harmonic transition-state theory on RPBE//rev-vdW-DF2 predicts that the reaction Ru(cyclo[CH2CHCHCHCHCH])(PhEt)* → Ru(PhEt)* + cyclo[CH2CHCHCHCHCH]* on Ru(10-11) (PhEt: ethylbenzene) (remark: the saddle is mainly another motion than the bond's breaking) has a log10 of the reverse rate constant in s⁻¹ at 300 °C, per site at unit coverages of 3.9.